Simulation summary

* TaMoCN (space group Imm2): MACE-MPA-0 (machine-learned potential) B_0 369 GPa
* Ti4CoP (space group I422): PET-OMat-S (machine-learned potential) B_0 136 GPa
* Sr₂IrGe (space group R3m): PBEsol B_0 29 GPa
* NaLa2RuO6 (space group C2/m): SevenNet-l3i5 (machine-learned potential) (remark: not the ground state) B_0 92 GPa
* MgScAu₂Si₂ (space group P-6m2): PET-OMAD-S (machine-learned potential) B_0 104 GPa
* LiTeF₆ (space group Fm-3m): SevenNet-0 (machine-learned potential) B_0 34 GPa
* Hf4MoPd (space group P4/mmm): MACE-MPA-0 (machine-learned potential) B_0 133 GPa
* In₂Ga₂S₃Te (space group Cm): SevenNet-0+D3(BJ) (machine-learned potential) B_0 30 GPa
* PbHg₄S₃Se₂ (space group C2/m): PET-OMat-S (machine-learned potential) B_0 50 GPa
* Mg2La2Sb2N (space group I4/mmm): HSE06 B_0 64 GPa
* Zn2Ge (space group Fm-3m): PET-MAD-S 1.6 (machine-learned potential) B_0 69 GPa
* Zn₂N (space group Pnnm): PBEsol B_0 125 GPa
* NbSi₃C₄ (space group R3m): PET-OMAD-S (machine-learned potential) (remark: doubtful: the cell is unstable against strain in DFT) B_0 204 GPa
* Pb₂CaSbBr₂Cl (space group P4/mmm): PBEsol B_0 35 GPa
* VNi₂Ag (space group P4/mmm): PET-OMat-S (machine-learned potential) B_0 148 GPa
* BaAgZnGa₂ (space group I-4m2): PET-MAD-S 1.6 (machine-learned potential) B_0 53 GPa